DFT results

Calculations on Mn5Co3 (space group Cmmm) with OFR2 yield a magnetic moment per atom of 0.2 μB/atom. With r²SCAN, we obtain for Ca5Rh (space group Pnma) a magnetic moment per atom of 0.0 μB/atom. With PBEsol, we obtain for Hf2CAs (space group P6_3/mmc) a magnetic moment per atom of 0.0 μB/atom. Calculations on GdBi3 (space group P6_3/mmc) with r²SCAN yield a magnetic moment per atom of 0.0 μB/atom. Calculations on Sr2IrSi (space group Pnma) with r²SCAN yield a magnetic moment per atom of 0.0 μB/atom. With r²SCAN, we obtain for monoclinic barium bismuthate (space group C2/m) a magnetic moment per atom of 0.0 μB/atom. Calculations on CuAl3As2Se2 (space group P-4m2) with r²SCAN yield a magnetic moment per atom of 0.0 μB/atom. Calculations on In24NbV7O56 (space group Fmm2) with r²SCAN yield a magnetic moment per atom of 0.0 μB/atom.